ScTi₂Ru (Immm)
functional: r2SCAN
reflection dip wavelength λ_dip: 420 nm
R at the reflectance dip: 48 %

Ti₃Ni₁₂Si (P4/mmm)
functional: r2SCAN
reflection dip wavelength λ_dip: 560 nm
R at the reflectance dip: 61 %

CaTa2Al4 (I4/mmm)
functional: r2SCAN
reflection dip wavelength λ_dip: 450 nm
R at the reflectance dip: 45 %

Sc₃Ni₂In (P4/mmm)
functional: r2SCAN
reflection dip wavelength λ_dip: 600 nm
R at the reflectance dip: 39 %